DFT results

CoTiO3 (R-3); DFT-r2SCAN; net magnetization: 0.00 μB per atom
monoclinic SrGeO₂(OH)₂ (Cc); DFT-HSE06; net magnetization: 0.00 μB per atom